Calculations on Fe5W(PO4)6 [P1, No. 1] with r²SCAN+U yield a number of electrons in occupied 2p states per O atom of 5.1 and a normalized first moment of the occupied O 2p projected density of states about the VBM of -4.28 eV.
With r2SCAN meta-GGA, we obtain for La3Cu2Zn2Si4 [Immm, No. 71] an average volume per atom of 19.9 Å³/atom.